Computed values

Calculations on Ta5WAu2 in #115 with r²SCAN yield a cell volume per atom of 17.4 A^3/atom. With rVV10, we obtain for Hf2ZrTiSe8 in #12 a bulk modulus K of 35 GPa.